Computed values

AlAsGa6Sb6 [No. 44], neutral antisite Al on the Sb sublattice (Al_Sb) (site 3 of 3), 28-atom cell, chemical potentials of the pure elements | MS-PBEl (remark: doubtful: it includes the strain energy of another functional's geometry) | defect formation enthalpy ΔH_f: 1.74 eV
MgLaPd2Ga [I-4m2], neutral Ga-on-La antisite, 25-atom cell, from the pure elements | SCAN+rVV10 (remark: doubtful: it includes the strain energy of another functional's geometry) | defect formation enthalpy ΔH_f: 2.57 eV